First-principles data

We ran HISS on tetragonal HgHf2Ti (space group No. 123) and found that its density of electronic states g(E) within roughly 0.2 eV on either side of the Fermi level is 0.562 states/eV per atom and its ⟨vF⟩ is 3.154 10⁵ m/s.
We ran rSCAN on tetragonal Ta3W2V (space group No. 123) and found that its density of electronic states g(E) within roughly 0.2 eV on either side of the Fermi level is 1.025 states/eV per atom.
When Rh2CdHg3 (space group Cmmm) (-1.5% uniaxial strain along [010]) is calculated with HISS+SOC, the density of electronic states g(E) within roughly 0.2 eV on either side of the Fermi level is 0.241 states/eV per atom, the E(ε) − E(0) is 1.292 meV/atom and the uniaxial normal stress (compression negative) is -1.526 GPa.
We ran PBEsol on Ti5Au (space group Cmmm) and found that its density of electronic states g(E) within roughly 0.2 eV on either side of the Fermi level is 1.496 states/eV per atom, its GH is 29.84 GPa, its Hill Young's modulus EH is 83.34 GPa, its Poisson's ratio (Hill) is 0.397, its aggregate compressional wave velocity VP is 4.874 km/s and its transverse wave speed cT in a polycrystalline solid is 2.016 km/s.
We ran r2SCAN on hexagonal TiNiSi (space group No. 186) and found that its density of electronic states g(E) within roughly 0.2 eV on either side of the Fermi level is 0.294 states/eV per atom.
We ran r²SCAN+D4 on Ag (space group Fm-3m) (+1.5% biaxial strain in the (110) plane, other dimensions held) and found that its density of electronic states g(E) within roughly 0.2 eV on either side of the Fermi level is 0.261 states/eV per atom, its ⟨vF⟩ is 14.63 10⁵ m/s, its direction-averaged Drude plasma frequency is 9.262 eV, its ρ × λ (directional average) is 8.615 10⁻¹⁶ Ω m², its E(ε) − E(0) is 5.343 meV/atom and its mean biaxial stress (tension positive) is 3.350 GPa. Measurements on unstrained Ag (Fm-3m) find a plasma energy of 9 eV.
We ran SOGGA11 on hexagonal Ta4C2PS (space group No. 187) and found that its density of electronic states g(E) within roughly 0.2 eV on either side of the Fermi level is 0.373 states/eV per atom.
We ran TM on rhombohedral Fe2Ni2Al (space group No. 166) and found that its density of electronic states g(E) within roughly 0.2 eV on either side of the Fermi level is 0.909 states/eV per atom, its spin polarization near the Fermi level is -53.31 % and its largest single-site spin moment (m_max) is 2.475 Bohr magnetons.
When LaCu (space group Pnma) is calculated with PBEsol, the density of electronic states g(E) within roughly 0.2 eV on either side of the Fermi level is 0.723 states/eV per atom, the GH is 14.64 GPa, the Hill Young's modulus EH is 40.31 GPa, the Poisson's ratio (Hill) is 0.377, the aggregate compressional wave velocity VP is 3.218 km/s and the transverse wave speed cT in a polycrystalline solid is 1.430 km/s.
When rhombohedral Sc2CuAl3 (space group No. 166) is calculated with r2SCAN, the density of electronic states g(E) within roughly 0.2 eV on either side of the Fermi level is 0.695 states/eV per atom, the direction-averaged Drude plasma frequency is 4.788 eV, the ħω_p,ab is 4.634 eV, the Drude ħω_p (c-axis component) is 5.083 eV, the ρ × λ (directional average) is 11.02 10⁻¹⁶ Ω m² and the ab-plane ρ × λ is 11.98 10⁻¹⁶ Ω m².
We ran r²SCAN+D3(BJ) on cubic Zr3TiO (space group No. 221) and found that its density of electronic states g(E) within roughly 0.2 eV on either side of the Fermi level is 0.803 states/eV per atom, its direction-averaged Drude plasma frequency is 4.374 eV and its ρ × λ (directional average) is 10.71 10⁻¹⁶ Ω m².
When VGe2 (space group I4/mmm) is calculated with mBEEF, the density of electronic states g(E) within roughly 0.2 eV on either side of the Fermi level is 0.417 states/eV per atom and the ⟨vF⟩ is 5.021 10⁵ m/s.
When orthorhombic Ag2ZnTiS2Te2 (space group No. 42) is calculated with vdW-DF-cx, the density of electronic states g(E) within roughly 0.2 eV on either side of the Fermi level is 0.122 states/eV per atom.
We ran PBEsol on tetragonal SrAgSi3 (space group No. 107) and found that its density of electronic states g(E) within roughly 0.2 eV on either side of the Fermi level is 0.238 states/eV per atom.
We ran r²SCAN+SOC on La2GaSi2 (space group P4/mbm) (on the lattice of Y2GaSi2) and found that its density of electronic states g(E) within roughly 0.2 eV on either side of the Fermi level is 0.427 states/eV per atom.
We ran PBEsol on hexagonal AlNiP (space group No. 187) and found that its density of electronic states g(E) within roughly 0.2 eV on either side of the Fermi level is 0.369 states/eV per atom and its ⟨vF⟩ is 7.863 10⁵ m/s.
When rhombohedral AgAuSn (space group No. 166) is calculated with HSE06, the density of electronic states g(E) within roughly 0.2 eV on either side of the Fermi level is 0.261 states/eV per atom.
When Hf2ZnN (space group P63/mmc) (at 1.5 GPa) is calculated with r2SCAN, the density of electronic states g(E) within roughly 0.2 eV on either side of the Fermi level is 0.369 states/eV per atom.
We ran SCAN on tetragonal MoVIr2 (space group No. 123) (same cell size and shape as NbVIr2) and found that its density of electronic states g(E) within roughly 0.2 eV on either side of the Fermi level is 0.812 states/eV per atom and its ⟨vF⟩ is 4.446 10⁵ m/s.
We ran optB88-vdW on tetragonal BaInAl (space group No. 139) and found that its density of electronic states g(E) within roughly 0.2 eV on either side of the Fermi level is 0.612 states/eV per atom.
When orthorhombic Ti2Co2Cu (space group No. 71) (same cell size and shape as Ti2Co2Al) is calculated with PBEsol, the density of electronic states g(E) within roughly 0.2 eV on either side of the Fermi level is 1.091 states/eV per atom.
We ran PBEsol on C49 titanium disilicide (+1% biaxial strain parallel to (100)) and found that its density of electronic states g(E) within roughly 0.2 eV on either side of the Fermi level is 0.265 states/eV per atom, its E(ε) − E(0) is 2.307 meV/atom and its mean biaxial stress (tension positive) is 2.608 GPa.
We ran r²SCAN+rVV10 on orthorhombic TaNbCN (space group No. 44) (same cell size and shape as TaMoCN) and found that its density of electronic states g(E) within roughly 0.2 eV on either side of the Fermi level is 0.553 states/eV per atom and its ⟨vF⟩ is 3.317 10⁵ m/s.
When orthorhombic CoPd5GeSi2 (space group No. 38) is calculated with PBEsol, the density of electronic states g(E) within roughly 0.2 eV on either side of the Fermi level is 0.457 states/eV per atom, the GH is 47.23 GPa, the Hill Young's modulus EH is 130.9 GPa, the Poisson's ratio (Hill) is 0.386, the aggregate compressional wave velocity VP is 5.122 km/s and the transverse wave speed cT in a polycrystalline solid is 2.207 km/s.